PET-MAD-S 1.6 (machine-learned potential) run on Sr2Cu2SiGe [Pmm2], +1% biaxial strain in the (001) plane finished: energy relative to the unstrained cell = 1.312 meV/atom, mean in-plane stress, positive in tension = 0.905 GPa